Relaxed structures from a DFT study of interstitial F in Mg3CdTe4 (P-43m)

They can include metastable forms and reference structures, such as a clean host or a free molecule. Learned potentials proposed many of the starting structures, and made any amorphous part.

A periodic cell (Cd6FMg18Te24, atomic moments summing to 0.6 μB), relaxed in r2SCAN+rVV10 with forces of up to 0.18 eV/Å left:
49
Lattice="6.4584 -6.4584 6.4584 6.4584 -6.4584 -6.4584 6.4584 12.9167 0" pbc="T T T"
Te 7.808 -4.903 -4.861
Te 11.3 -1.378 -4.857
Te 11.17 4.755 -4.876
Te 8.059 1.638 -4.81
Mg 10.004 -6.047 -3.552
Mg 9.652 6.462 -3.283
Mg 6.363 -3.241 -3.2
Mg 9.687 0.097 -3.186
Mg 12.94 3.329 -3.244
Te 8.23 -7.915 -1.821
Te 14.344 -1.812 -1.834
Te 8.175 -1.727 -1.709
Te 8.084 4.825 -1.654
Te 4.855 1.557 -1.649
Te 11.321 1.713 -1.625
Te 11.225 8.053 -1.624
Te 11.35 -4.917 -1.366
Cd 6.512 -6.495 -0.09
Mg 16.01 -3.242 -0.098
Cd 6.533 -0.106 -0.068
Cd 12.926 -0.081 -0.112
Mg 16.081 3.275 -0.103
Cd 6.503 6.582 -0.103
Mg 3.233 -3.217 0.012
Mg 9.667 3.229 0.019
Cd 13.054 -6.67 0.07
Mg 9.677 -3.25 0.078
Mg 3.534 2.89 0.423
Te 14.528 1.616 1.534
Te 11.206 -8.14 1.639
Te 4.889 -1.68 1.634
Te 11.275 -1.602 1.643
Te 8.117 1.549 1.617
Te 11.287 4.85 1.59
Te 8.086 8.138 1.64
Te 8.038 -4.841 1.659
F 4.584 1.858 1.862
Mg 6.019 2.889 2.896
Mg 12.891 3.2 3.144
Mg 9.65 -6.466 3.225
Mg 12.873 -3.228 3.23
Mg 9.578 6.37 3.192
Mg 6.475 -3.246 3.32
Mg 9.623 -0.094 3.304
Te 11.226 1.665 4.759
Te 14.521 4.769 4.789
Te 11.171 8.046 4.762
Te 8.261 -1.872 4.995
Cd 12.773 6.349 6.344

A periodic cell (Cd6FMg18Te24, charge +2, atomic moments summing to 0.6 μB), relaxed in r2SCAN+rVV10 with forces of up to 0.13 eV/Å left:
49
Lattice="6.4584 -6.4584 6.4584 6.4584 -6.4584 -6.4584 6.4584 12.9167 0" pbc="T T T"
Te 7.988 1.624 -4.748
Te 11.251 4.735 -4.67
Te 11.318 -1.528 -4.642
F 8.055 -4.839 -3.618
Mg 9.634 6.484 -3.172
Mg 9.369 -6.138 -3.142
Mg 6.741 -3.545 -3.137
Mg 12.965 -3.232 -3.146
Mg 9.613 0.079 -3.114
Mg 12.991 3.169 -3.13
Te 8.193 11.05 -1.741
Te 8.165 -8.116 -1.595
Te 11.251 -4.775 -1.612
Te 8.018 -1.604 -1.592
Te 14.614 -1.631 -1.581
Te 11.281 1.651 -1.576
Te 8.037 4.823 -1.6
Te 11.303 8.043 -1.607
Te 11.437 -11.262 -1.535
Te 4.739 1.587 -1.536
Mg 3.488 3.837 -0.193
Mg 9.683 -3.154 -0.009
Cd 12.917 -0.022 -0.014
Mg 9.681 3.264 0.004
Cd 12.893 6.35 -0.016
Mg 9.757 -9.644 0.103
Cd 12.761 -6.432 0.096
Mg 3.34 -3.271 0.085
Mg 16.086 -3.27 0.099
Cd 6.522 6.491 0.095
Cd 6.416 -0.133 0.193
Te 8.082 -4.834 1.511
Te 14.579 1.595 1.594
Te 8.038 1.691 1.598
Te 11.235 -1.57 1.653
Te 11.287 4.788 1.68
Te 8.175 8.093 1.71
Te 11.463 -8.256 1.779
Te 4.609 -1.499 1.804
Mg 9.659 -6.519 3.08
Mg 6.482 -3.191 3.11
Mg 12.866 -3.124 3.196
Mg 9.734 0.181 3.166
Mg 12.861 3.076 3.165
Mg 9.752 6.431 3.272
Te 7.995 -1.394 4.72
Te 11.287 1.638 4.939
Te 8.259 -4.816 5.506
Cd 12.651 5.855 6.206

A periodic cell (Cd12FMg36Te48, charge -1), relaxed in r2SCAN+rVV10:
97
Lattice="6.4584 12.9167 6.4584 6.4584 6.4584 -12.9167 -6.4584 12.9167 -6.4584" pbc="T T T"
Te 1.401 21.004 -17.72
Mg 0.109 16.205 -16.103
Te 1.826 17.872 -14.7
Te 4.873 14.492 -14.494
Te 4.857 27.488 -14.487
Te 4.843 21.004 -14.281
Mg 3.228 16.193 -12.998
Cd 0.11 19.291 -12.979
Mg 3.232 9.682 -12.884
Cd 0.017 12.948 -12.902
Mg -3.21 16.157 -12.882
Cd 6.524 19.314 -12.806
Mg 3.212 22.639 -12.808
Te 4.819 11.301 -11.269
Te 1.658 14.603 -11.298
Te 8.077 14.555 -11.255
Te -1.602 17.763 -11.283
Te 4.811 17.705 -11.247
Te 1.607 21 -11.243
Te 8.131 21.026 -11.242
Te 4.847 24.247 -11.235
Mg 3.232 6.44 -9.657
Mg -3.22 12.923 -9.663
Mg 3.216 12.934 -9.705
Mg 6.443 16.127 -9.661
Mg -0.001 16.152 -9.68
Mg 3.235 19.375 -9.682
Mg 9.694 19.367 -9.668
Mg 6.471 22.617 -9.672
Mg 3.262 25.877 -9.651
Mg 6.38 9.7 -9.611
Mg 9.674 12.981 -9.611
Te 1.686 11.206 -8.133
Te 8.097 11.27 -8.062
Te -1.575 14.508 -8.093
Te 4.808 14.54 -8.074
Te 1.641 17.749 -8.08
Te 8.092 17.724 -8.074
Te 4.833 21.014 -8.089
Te 11.264 21.015 -8.091
Te 1.646 24.226 -8.082
Te 8.104 24.203 -8.064
Te 4.865 27.524 -8.08
Te 4.812 8.044 -8.026
Cd 0.071 12.842 -6.489
Cd 12.845 19.314 -6.481
Cd 0.054 19.485 -6.506
Mg 3.259 22.634 -6.457
Cd -0.021 6.446 -6.426
Mg 3.217 9.637 -6.412
Mg -3.212 9.668 -6.425
Cd 6.448 12.908 -6.443
Mg 3.22 16.146 -6.438
Mg 9.682 16.134 -6.42
Cd 6.451 19.365 -6.447
Mg -2.9 15.832 -6.005
Te 1.632 8.041 -4.767
Te -1.583 11.242 -4.829
Te 4.807 11.28 -4.814
Te 1.664 14.51 -4.837
Te 8.076 14.542 -4.798
Te 4.815 17.743 -4.805
Te 11.272 17.702 -4.779
Te -1.612 17.996 -4.817
Te 1.69 21.047 -4.808
Te 8.097 20.982 -4.81
Te 4.846 24.215 -4.81
F -1.84 14.783 -4.575
Mg -2.899 13.35 -3.52
Mg -0.425 15.837 -3.522
Mg 3.2 6.369 -3.15
Mg -3.191 6.453 -3.207
Mg -0.005 9.652 -3.186
Mg 6.458 9.711 -3.22
Mg 3.226 12.912 -3.201
Mg 6.443 16.144 -3.209
Mg 3.15 19.298 -3.18
Mg 0.017 22.596 -3.209
Mg 6.439 22.562 -3.222
Mg 0.057 3.265 -3.141
Te 1.49 17.578 -1.776
Te 4.801 8.124 -1.662
Te 1.647 11.261 -1.605
Te 4.809 14.558 -1.61
Te 8.082 17.728 -1.607
Te 4.792 20.965 -1.632
Te 1.652 24.189 -1.611
Te 1.812 4.638 -1.479
Cd 0.121 6.339 -0.012
Mg 3.241 9.673 0.038
Cd 6.464 12.945 0.024
Mg 3.164 16.196 -0.046
Cd 0.087 19.298 -0.049
Te 1.65 20.977 1.647
Te 4.844 11.28 1.655
Te 8.102 14.564 1.666
Te 4.825 17.696 1.655

A periodic cell (Cd12FMg36Te48, charge +1), relaxed in r2SCAN+rVV10:
97
Lattice="6.4584 12.9167 6.4584 6.4584 6.4584 -12.9167 -6.4584 12.9167 -6.4584" pbc="T T T"
Te 0.358 19.956 -17.612
Mg 3.226 12.954 -16.136
Mg 3.21 25.78 -16.128
Mg 0.164 16.165 -15.916
Te 4.83 14.527 -14.495
Te 1.832 17.863 -14.533
Cd 0.036 12.95 -12.94
Mg 3.27 16.167 -12.863
Mg 3.224 22.556 -12.941
Cd 0.082 19.291 -12.848
Te 4.813 11.264 -11.318
Te 1.663 14.541 -11.265
Te 4.79 24.206 -11.324
Te 8.059 27.511 -11.251
Te -1.635 17.716 -11.232
Te 4.891 17.731 -11.244
Te 1.665 21 -11.241
Mg 0.019 9.725 -9.673
Mg 3.26 12.905 -9.671
Mg 0.008 16.11 -9.67
Mg 6.512 16.12 -9.663
Mg 3.263 19.349 -9.68
Mg 0.016 22.592 -9.666
Mg 6.43 22.611 -9.736
Mg 3.256 25.857 -9.701
Mg 6.132 9.552 -9.614
Mg 3.067 6.581 -9.447
Te 8.038 11.108 -8.217
Te 1.698 11.248 -8.061
Te -1.624 14.494 -8.084
Te 4.882 14.523 -8.081
Te 1.679 17.685 -8.111
Te 8.128 17.79 -8.089
Te 4.845 21.014 -8.108
Te 1.657 24.227 -8.106
Te 8.066 24.207 -8.145
Te 4.819 27.505 -8.078
Te 4.72 8.055 -7.811
Cd 0.047 12.88 -6.468
Cd 6.568 12.876 -6.512
Mg 9.777 16.229 -6.535
Cd 0.053 19.339 -6.519
Cd 6.444 19.389 -6.451
Mg 3.253 22.619 -6.493
Mg 9.62 22.636 -6.455
Mg 3.227 3.238 -6.417
Cd -0.011 6.549 -6.448
Mg -3.218 9.688 -6.409
Mg 3.256 16.1 -6.45
Mg 3.186 9.736 -6.251
Mg -3.023 15.96 -6.193
Te 8.199 14.63 -4.875
Te 1.691 20.968 -4.895
Te 4.882 24.197 -4.878
Te -1.659 11.333 -4.828
Te 4.906 11.349 -4.782
Te 1.639 14.541 -4.812
F -3.507 14.72 -4.828
Te 4.835 17.728 -4.835
Te -1.54 17.794 -4.773
Te 8.092 21.013 -4.804
Te 1.613 8.053 -4.689
Te 11.359 17.912 -4.474
Mg -3.315 13.216 -3.591
Mg -0.038 22.491 -3.382
Mg 0.041 3.349 -3.272
Mg 6.467 16.128 -3.26
Mg 3.306 25.831 -3.321
Mg -0.063 9.71 -3.195
Mg 3.242 12.928 -3.211
Mg 0.041 16.145 -3.185
Mg 3.256 19.371 -3.235
Mg 3.207 6.353 -3.111
Te 1.72 24.039 -1.848
Te 1.641 11.269 -1.652
Te -1.686 14.543 -1.716
Te 4.812 21.057 -1.651
Te 4.832 8.065 -1.636
Te 4.834 14.573 -1.636
Te 8.018 17.704 -1.567
Te 1.67 17.769 -1.618
Te -1.616 21.003 -1.642
Te 1.718 4.616 -1.431
Cd -0.075 12.891 -0.101
Cd 0.064 6.428 -0.015
Mg 3.226 9.66 -0.023
Cd 6.472 12.936 -0.026
Mg 3.26 16.174 0.008
Cd 0.02 19.373 0.016
Te 1.539 14.583 1.505
Te 1.668 8.07 1.647
Te 4.822 11.28 1.583
Te 4.827 17.815 1.626
Te 8.078 14.553 1.66
Mg 3.095 12.895 3.025
Te 4.584 14.714 4.524
Cd 6.5 13.06 5.48

A periodic cell (Cd12FMg36Te48, charge -1), relaxed in r2SCAN+rVV10:
97
Lattice="6.4584 12.9167 6.4584 6.4584 6.4584 -12.9167 -6.4584 12.9167 -6.4584" pbc="T T T"
Te 1.599 20.983 -17.708
Mg 0.001 16.143 -16.142
Mg 3.257 25.871 -16.114
Te 4.799 14.521 -14.534
Te 1.654 17.728 -14.544
Cd 0.078 19.466 -12.971
Cd 6.448 12.88 -12.921
Mg 3.225 16.127 -12.889
Cd 6.453 19.357 -12.916
Mg 3.258 22.629 -12.919
Mg -2.912 15.818 -12.462
Te 4.806 11.262 -11.277
Te 1.643 14.495 -11.301
Te 8.065 14.524 -11.265
Te 4.816 17.735 -11.269
Te -1.613 17.988 -11.29
Te 1.69 21.037 -11.267
Te 8.097 20.976 -11.272
Te 4.845 24.2 -11.267
F -1.868 14.78 -11.031
Mg -2.909 13.341 -9.992
Mg -0.443 15.826 -9.987
Mg 6.455 9.699 -9.678
Mg 3.222 12.9 -9.676
Mg 6.44 16.13 -9.678
Mg 9.684 19.347 -9.66
Mg 6.438 22.548 -9.68
Mg 0.006 22.586 -9.681
Mg 3.236 25.829 -9.665
Mg 3.142 19.28 -9.642
Te 1.485 17.558 -8.236
Te 4.812 8.105 -8.115
Te 1.642 11.25 -8.08
Te 8.101 11.3 -8.085
Te 4.808 14.541 -8.079
Te 8.079 17.712 -8.072
Te 4.781 20.954 -8.099
Te 8.153 24.102 -8.136
Te 1.637 24.181 -8.081
Te 4.876 27.422 -8.096
Te 11.275 20.949 -8.038
Te -1.629 14.536 -7.825
Mg 3.169 16.174 -6.505
Cd 0.071 19.284 -6.527
Cd 6.527 25.742 -6.512
Mg 3.235 9.657 -6.433
Cd 0.058 12.841 -6.368
Cd 6.455 12.927 -6.438
Mg 9.707 16.147 -6.431
Cd 6.436 19.358 -6.439
Mg 9.68 22.526 -6.411
Mg 3.226 22.572 -6.437
Mg -3.257 16.176 -6.349
Te 1.606 8.084 -4.818
Te -1.648 11.229 -4.798
Te 4.829 11.271 -4.813
Te 8.103 14.55 -4.806
Te 1.661 14.553 -4.795
Te 4.823 17.686 -4.812
Te -1.617 17.78 -4.783
Te 11.328 17.752 -4.84
Te 8.095 20.936 -4.768
Te 1.631 20.956 -4.828
Te 4.864 24.156 -4.849
Mg 3.21 6.517 -3.176
Mg -0.02 9.647 -3.207
Mg -3.224 12.907 -3.235
Mg 3.227 12.9 -3.217
Mg 0.003 16.144 -3.224
Mg 6.525 16.176 -3.16
Mg 3.25 19.349 -3.223
Mg 9.682 19.271 -3.16
Mg 0.096 22.646 -3.2
Mg 6.452 22.565 -3.21
Te 1.834 24.309 -1.808
Te 4.805 14.556 -1.654
Te 1.64 4.8 -1.625
Te 4.845 8.102 -1.587
Te 1.629 11.252 -1.626
Te -1.632 14.544 -1.635
Te 1.64 17.726 -1.616
Te 4.862 20.941 -1.606
Te -1.594 21.051 -1.623
Te 8.277 17.55 -1.498
Cd 6.575 19.262 -0.059
Mg 3.227 22.629 -0.08
Cd 0.129 25.733 -0.088
Mg 3.208 9.655 0.028
Cd 6.358 12.839 -0.037
Mg 3.231 16.127 0.02
Cd 0.017 19.386 0.01
Te 7.841 14.526 1.64
Te 4.823 17.754 1.614
Te 1.656 21.04 1.616
Te 4.794 11.223 1.672
Mg 3.221 19.367 3.199
Mg 6.369 16.155 3.285

A periodic cell (Cd6FMg18Te24, charge -1), relaxed in r2SCAN+rVV10 with forces of up to 0.28 eV/Å left:
49
Lattice="6.4584 -6.4584 6.4584 6.4584 -6.4584 -6.4584 6.4584 12.9167 0" pbc="T T T"
Te 8.026 -5.076 -4.859
Te 11.282 4.749 -4.828
F 8.403 -1.907 -4.6
Mg 9.395 -0.46 -3.562
Mg 6.815 -2.962 -3.494
Mg 9.773 6.501 -3.263
Mg 9.633 -6.554 -3.205
Mg 12.871 3.109 -3.216
Mg 6.419 3.181 -3.148
Te 4.947 -4.68 -1.813
Te 11.141 1.443 -1.813
Te 11.188 -4.764 -1.713
Te 8.184 4.816 -1.712
Te 14.605 -1.644 -1.614
Te 14.493 4.738 -1.611
Te 4.636 1.811 -1.488
Te 8.009 -1.57 -1.404
Cd 6.403 -6.389 -0.109
Cd 12.84 -6.391 -0.095
Mg 3.326 -3.238 -0.075
Cd 12.845 0.005 -0.101
Mg 9.739 3.137 -0.1
Cd 6.605 6.517 -0.117
Mg 16.135 -3.288 0.025
Cd 6.312 0.157 0.047
Mg 16.148 3.212 0.02
Mg 9.66 -3.224 0.054
Mg 2.935 3.52 0.433
Te 11.282 4.813 1.539
Te 11.256 -8.03 1.602
Te 8.071 -4.87 1.635
Te 14.473 -4.834 1.618
Te 11.328 -1.664 1.644
Te 8.147 1.632 1.639
Te 14.531 1.575 1.582
Te 5.113 4.856 1.575
Te 8.167 8.132 1.591
Te 4.823 -1.648 1.657
Mg 12.921 3.222 3.144
Mg 6.47 -3.248 3.229
Mg 9.711 -0.041 3.214
Mg 6.536 3.217 3.246
Mg 9.691 6.424 3.174
Mg 9.727 -6.399 3.285
Te 8.054 -1.602 4.803
Te 11.3 1.639 4.788
Te 14.578 4.768 4.757
Te 11.266 8.066 4.806
Cd 12.864 6.319 6.365

A periodic cell (Cd12FMg36Te48, charge -1), relaxed in r2SCAN+rVV10 with forces of up to 0.20 eV/Å left:
97
Lattice="6.4584 12.9167 6.4584 6.4584 6.4584 -12.9167 -6.4584 12.9167 -6.4584" pbc="T T T"
Mg 0.026 16.159 -16.161
Mg 3.241 12.917 -16.13
Mg 3.23 19.371 -16.099
Mg 3.243 25.84 -16.111
Te 4.829 14.563 -14.525
Te 1.624 17.746 -14.516
Te 4.843 21.026 -14.524
Te 4.838 27.485 -14.522
Mg 3.233 16.155 -12.886
Cd -0.02 19.399 -12.911
Cd 6.478 19.383 -12.885
Mg 3.256 22.616 -12.873
Cd 6.477 25.858 -12.886
Mg 2.896 10.023 -12.437
Te 5.088 11.302 -11.269
Te 1.596 14.579 -11.3
Te -1.631 17.745 -11.27
Te 4.839 17.742 -11.261
Te 1.637 21.013 -11.266
Te 8.111 21.024 -11.254
Te 4.841 24.22 -11.248
F 1.872 11.063 -11.038
Mg 2.902 12.467 -9.99
Mg 0.393 9.959 -9.94
Mg 6.387 16.047 -9.653
Mg 0.004 16.153 -9.666
Mg 3.228 19.37 -9.68
Mg 0.027 22.617 -9.651
Mg 6.476 22.612 -9.654
Mg 3.19 25.861 -9.715
Mg 3.256 6.377 -9.631
Mg 6.554 9.672 -9.624
Mg -3.243 12.918 -9.648
Mg 9.706 19.443 -9.578
Te 4.632 14.398 -8.266
Te 4.815 8.112 -8.086
Te -1.635 14.564 -8.068
Te 8.072 17.682 -8.127
Te 1.635 17.75 -8.076
Te 4.821 21.008 -8.084
Te 1.653 24.222 -8.066
Te 8.054 24.262 -8.086
Te 4.749 27.546 -8.139
Te 8.125 11.311 -8.024
Te 11.089 21.204 -7.934
Te 1.613 11.291 -7.817
Cd 6.349 12.989 -6.549
Mg 3.235 16.054 -6.524
Cd 6.396 19.261 -6.501
Cd 12.813 19.508 -6.5
Cd 6.378 25.918 -6.5
Mg 3.18 3.243 -6.409
Mg -3.229 16.151 -6.418
Mg 9.678 16.162 -6.438
Cd 0.013 19.388 -6.429
Mg 3.248 22.615 -6.433
Mg 3.264 9.659 -6.348
Cd -0.066 12.974 -6.337
Te 8.039 14.556 -4.863
Te 1.627 8.057 -4.777
Te -1.664 11.257 -4.765
Te 4.873 11.303 -4.784
Te -4.8 14.524 -4.807
Te 1.638 14.583 -4.765
Te -1.623 17.75 -4.792
Te 4.755 17.683 -4.832
Te 11.314 17.742 -4.837
Te 8.066 20.753 -4.818
Te 1.641 21.032 -4.801
Te 4.806 24.253 -4.826
Mg 3.246 6.447 -3.2
Mg 0.016 9.687 -3.204
Mg 3.242 12.918 -3.211
Mg 0.03 16.195 -3.174
Mg 6.454 16.162 -3.23
Mg 3.304 19.442 -3.208
Mg 0.012 22.635 -3.198
Te 4.938 21.19 -1.79
Te 1.659 4.799 -1.637
Te 4.83 8.111 -1.606
Te 1.65 11.287 -1.609
Te 4.828 14.565 -1.614
Te 8.047 17.745 -1.581
Te 1.68 17.798 -1.615
Te 1.594 24.252 -1.578
Cd 6.383 19.498 -0.068
Mg 3.273 22.605 -0.059
Cd 0.105 6.521 -0.035
Mg 3.272 9.74 0.048
Cd 6.473 12.943 0.027
Mg 3.241 16.169 0.027
Te 4.847 17.785 1.625
Te 1.683 21.036 1.632
Te 1.687 8.127 1.661
Te 4.834 11.343 1.699
Te 8.062 14.572 1.707
Mg 6.364 16.136 3.309

A periodic cell (Cd6FMg18Te24, charge +1), relaxed in r2SCAN+rVV10 with forces of up to 0.20 eV/Å left:
49
Lattice="6.4584 -6.4584 6.4584 6.4584 -6.4584 -6.4584 6.4584 12.9167 0" pbc="T T T"
Te 8.156 -4.969 -4.939
Te 11.287 -1.595 -4.772
Te 8.094 1.619 -4.757
Te 11.141 4.881 -4.531
Mg 6.59 -3.313 -3.292
Mg 9.769 -6.477 -3.211
Mg 12.911 -3.222 -3.204
Mg 6.474 3.275 -3.22
Mg 12.975 3.278 -3.162
Mg 9.682 -0.024 -3.141
Mg 9.618 6.63 -3.027
Te 14.592 -1.618 -1.67
Te 8.099 -7.99 -1.576
Te 11.299 -4.806 -1.591
Te 4.862 -4.666 -1.595
Te 8.136 -1.721 -1.571
Te 11.286 1.67 -1.632
Te 7.945 4.973 -1.599
F 3.056 -1.332 -1.484
Te 4.973 1.689 -1.545
Mg 3.243 -2.824 -0.255
Mg 9.592 3.297 -0.152
Cd 12.91 -0.027 -0.09
Mg 9.729 -9.61 -0.029
Cd 12.913 -6.436 0.037
Cd 6.512 -6.284 0.036
Mg 3.296 3.233 0.015
Mg 9.675 -3.324 0.127
Cd 6.543 -0.031 0.063
Mg 16.023 -3.052 0.21
Cd 19.082 -0.025 0.163
Cd 6.605 6.558 0.313
Te 11.094 5.003 1.417
Te 14.612 1.588 1.511
Te 11.312 -1.605 1.628
Te 8.154 1.718 1.643
Te 11.364 -8.142 1.663
Te 4.917 -1.655 1.686
Te 8.277 8.329 1.674
Te 8.237 -5.003 1.883
Mg 12.697 3.175 2.541
Mg 9.674 0.005 3.12
Mg 6.605 -3.217 3.269
Mg 9.7 6.563 3.261
Mg 9.958 -6.629 3.52
Te 4.886 -4.768 4.837
Te 8.207 -1.532 4.876
Te 13.435 3.996 5.028
Te 11.476 1.953 5.121

A periodic cell (Cd12FMg36Te48, charge +1), relaxed in r2SCAN+rVV10:
97
Lattice="6.4584 12.9167 6.4584 6.4584 6.4584 -12.9167 -6.4584 12.9167 -6.4584" pbc="T T T"
Cd 0.005 19.347 -19.344
Te 1.594 21.054 -17.762
Mg 0.038 16.125 -16.085
Mg 3.215 12.973 -16.03
Te 1.641 17.788 -14.535
Te 4.819 27.439 -14.505
Te 4.719 14.733 -14.383
Cd -0.051 19.419 -12.95
Mg 3.218 9.685 -12.853
Cd 6.389 12.965 -12.935
Mg 3.213 22.617 -12.878
Cd 6.47 25.822 -12.874
Mg 3.04 16.32 -12.649
Te 4.824 11.307 -11.262
F 3.521 17.574 -11.299
Te -1.634 17.738 -11.305
Te 1.671 20.947 -11.308
Te 1.553 14.499 -11.219
Te 4.861 24.146 -11.247
Te 8.11 27.458 -11.25
Te 6.109 18.79 -11.148
Te 8.032 20.825 -10.909
Mg 3.31 19.069 -10.043
Mg 0.037 22.598 -9.757
Mg -0.013 9.694 -9.655
Mg 6.435 9.695 -9.668
Mg 3.255 12.952 -9.669
Mg -0.044 16.146 -9.654
Mg 3.231 25.77 -9.663
Mg 6.802 16.284 -9.629
Mg 6.309 22.592 -9.452
Mg 9.863 19.225 -9.444
Te 4.901 14.724 -8.249
Te 1.673 17.749 -8.173
Te 4.761 8.108 -8.116
Te 1.635 11.312 -8.095
Te 8.133 11.279 -8.128
Te -1.7 14.557 -8.09
Te 4.633 20.865 -8.101
Te 1.625 24.147 -8.075
Te 4.816 27.442 -8.093
Te 11.328 21.051 -8.02
Te 8.082 24.185 -8.042
Te 8.213 17.753 -7.808
Cd 6.482 13 -6.602
Cd 0.055 19.422 -6.574
Mg 3.165 9.668 -6.455
Cd -0.027 12.937 -6.493
Mg -3.287 16.187 -6.493
Mg 3.247 16.177 -6.523
Mg 3.231 29.041 -6.457
Cd 6.372 19.437 -6.411
Mg 3.19 22.534 -6.417
Cd 6.408 25.804 -6.432
Mg 9.771 16.056 -6.282
Te 4.908 11.274 -4.974
Te 1.557 7.994 -4.883
Te 1.664 14.561 -4.893
Te -1.629 17.809 -4.947
Te -1.629 11.28 -4.835
Te 8.067 14.477 -4.774
Te 4.809 17.704 -4.8
Te 1.61 20.95 -4.777
Te 8.068 21.017 -4.789
Te 4.785 24.156 -4.811
Te 11.331 17.738 -4.736
Mg 3.349 12.924 -3.412
Mg 0.027 16.236 -3.403
Mg 3.214 6.443 -3.269
Mg -0.068 9.566 -3.297
Mg -3.302 12.908 -3.328
Mg -3.191 19.371 -3.253
Mg 6.432 16.102 -3.212
Mg 3.222 19.322 -3.199
Mg 9.643 19.347 -3.217
Mg 0 22.559 -3.192
Mg 3.203 25.813 -3.232
Te 1.842 11.102 -1.932
Te -1.729 14.71 -1.856
Te 1.573 4.881 -1.655
Te 4.83 8.111 -1.724
Te 4.784 14.485 -1.61
Te 1.59 17.683 -1.607
Te 8.057 17.688 -1.626
Te 4.799 20.984 -1.626
Te 1.624 24.18 -1.621
Cd -0.037 12.796 -0.962
Mg 3.289 9.651 0.002
Cd 6.48 12.883 0.007
Mg 3.153 16.052 -0.031
Cd 6.346 19.251 -0.016
Mg 3.222 22.59 0.005
Te 1.663 8.097 1.601
Te 8.077 14.547 1.636
Te 4.84 11.251 1.657
Te 4.665 17.659 1.685
Mg 6.449 16.146 3.22

A periodic cell (Cd6FMg18Te24, charge +1), relaxed in HSE06 with forces of up to 0.12 eV/Å left:
49
Lattice="6.4584 -6.4584 6.4584 6.4584 -6.4584 -6.4584 6.4584 12.9167 0" pbc="T T T"
F 9.416 -4.598 -4.766
Te 8.244 1.758 -4.797
Te 11.416 -1.582 -4.698
Te 6.836 -5.866 -4.643
Te 11.373 5.065 -4.404
Mg 9.657 -6.07 -3.498
Mg 9.721 0.004 -3.195
Mg 6.49 3.257 -3.211
Mg 6.191 -3.334 -3.129
Mg 13.02 -3.257 -3.148
Mg 13.035 3.296 -2.898
Mg 9.527 6.638 -2.948
Te 8.116 -1.791 -1.752
Te 8.267 -7.869 -1.594
Te 11.347 -4.829 -1.591
Te 14.637 -1.568 -1.603
Te 4.901 1.626 -1.615
Te 11.276 1.645 -1.547
Te 8.065 4.807 -1.52
Te 11.158 8.16 -1.338
Cd 6.579 -0.066 -0.103
Cd 13.095 -6.391 -0.012
Mg 9.749 -3.227 0.016
Mg 16.274 -3.101 -0.006
Cd 12.934 -0.012 0.03
Cd 6.437 6.504 0.032
Mg 9.714 -9.549 0.073
Cd 6.526 -6.423 0.072
Mg 9.678 3.201 0.109
Mg 3.169 -3.063 0.224
Mg 3.482 3.067 0.303
Te 11.415 -8.023 1.627
Te 14.603 1.651 1.614
Te 11.284 4.87 1.649
Te 8.104 -4.728 1.702
Te 11.306 -1.617 1.674
Te 4.853 -1.441 1.664
Te 8.122 1.531 1.694
Te 7.943 8.233 1.686
Mg 12.895 3.194 3.144
Mg 9.585 6.516 3.093
Mg 9.791 -6.383 3.163
Mg 6.517 -3.014 3.23
Mg 9.699 -0.077 3.352
Te 8.213 -8.169 4.649
Te 4.619 -4.572 4.564
Te 11.305 1.678 4.843
Te 8.248 -1.792 5.059
Cd 6.509 -6.249 5.517

A periodic cell (Cd6FMg18Te24, net moment 1 μB), relaxed in HSE06 with forces of up to 0.14 eV/Å left:
49
Lattice="6.4584 -6.4584 6.4584 6.4584 -6.4584 -6.4584 6.4584 12.9167 0" pbc="T T T"
Te 8.093 -4.911 -4.813
Te 11.248 -1.623 -4.801
Te 8.132 1.557 -4.83
Te 11.286 4.778 -4.796
Mg 6.441 -3.282 -3.289
Mg 9.701 6.478 -3.276
Mg 9.758 -6.456 -3.197
Mg 6.525 3.13 -3.229
Mg 9.714 0.016 -3.148
Mg 12.816 3.179 -3.099
Te 11.468 -4.755 -1.806
Te 8.11 -8.1 -1.655
Te 8.135 -1.761 -1.693
Te 8.023 4.912 -1.728
Te 1.665 -1.66 -1.611
Te 14.532 -1.587 -1.555
Te 4.868 1.58 -1.589
Te 17.755 1.603 -1.61
Te 11.273 8.088 -1.63
Te 11.059 1.741 -1.39
Cd 12.901 -6.431 -0.063
Mg 9.808 -3.314 -0.086
Cd 6.326 -0.335 -0.135
Mg 9.707 -9.676 -0.02
Cd 6.55 -6.403 -0.041
Mg 16.114 -3.221 0.02
Cd 12.864 0.062 0.017
Cd 6.382 6.454 -0.01
Mg 9.59 9.568 0.038
Cd 6.448 12.855 0.006
Mg 3.256 3.152 0.079
Mg 9.512 3.628 0.213
Te 11.305 -8.079 1.605
Te 8.19 -4.816 1.613
Te 11.376 -1.753 1.608
Te 14.565 1.66 1.611
F 8.207 3.869 1.566
Te 4.749 -1.792 1.676
Te 11.434 4.948 1.682
Te 7.984 8.038 1.715
Te 7.813 0.865 1.961
Mg 6.869 3.384 2.859
Mg 9.714 -6.485 3.241
Mg 6.491 -3.315 3.228
Mg 12.957 3.237 3.227
Mg 9.677 6.424 3.256
Mg 9.903 -0.273 3.382
Te 11.257 1.675 4.796
Te 8.091 -1.744 4.888
